DFT results

Calculations on LaRhP (I41md) (under uniaxial strain of -0.8% in the [110] direction) with HSE06 yield a density of states within about 0.2 eV of the Fermi level of 0.393 states/eV per atom, an energy relative to the unstrained cell of 0.467 meV/atom and a uniaxial stress, positive in tension of -0.997 GPa.
Calculations on ScNi4Al (Cmmm) with r²SCAN+rVV10 yield a density of states within about 0.2 eV of the Fermi level of 0.553 states/eV per atom.
Calculations on TlAu2Sb (R-3m) with LAK yield a density of states within about 0.2 eV of the Fermi level of 0.451 states/eV per atom and a mean Fermi velocity of 9.600 10⁵ m/s.
Calculations on WCu2Ni (P4/mmm) (constrained to the WRu2Ni lattice) with r²SCAN+rVV10 yield a density of states within about 0.2 eV of the Fermi level of 0.662 states/eV per atom, a mean Fermi velocity of 3.074 10⁵ m/s, a spin polarisation near the Fermi level of -44.38 % and a largest spin moment on one atom of 1.115 μB.
With HSE06, we obtain for BaAuAs (P-6m2) a density of states within about 0.2 eV of the Fermi level of 0.037 states/eV per atom, a shear modulus (Hill average) of 33.70 GPa, a Young's modulus (Hill average) of 84.21 GPa, an elastic constant C11 of 126.8 GPa, an elastic constant C12 of 46.37 GPa and an elastic constant C13 of 21.52 GPa.
Calculations on TaMoPt2 (Cmmm) with MS-B86bl yield a density of states within about 0.2 eV of the Fermi level of 0.687 states/eV per atom and a mean Fermi velocity of 3.997 10⁵ m/s.
Calculations on NbSi (P213) with r²SCAN yield a density of states within about 0.2 eV of the Fermi level of 0.416 states/eV per atom.
Calculations on LaRu2RhB2 (Cmmm) with BLYP yield a density of states within about 0.2 eV of the Fermi level of 0.532 states/eV per atom.